First-principles data

Formula & Space group & Theory & Atomic volume [Å³ per atom] \\
\hline
rhombohedral TiZr$_5$C$_3$ & R3, #146 & PBEsol & 16.3 \\